Simulation summary

Compound & Space group & System & Theory & Density of states within about 0.4 eV of the Fermi energy [states/eV per atom] \\
\hline
niobium titanium carbide (Nb2TiC3) & C2/m, no. 12 & N_C center (site 1 of 2), 1/18 substitution & r2SCAN+rVV10 & 0.313 \\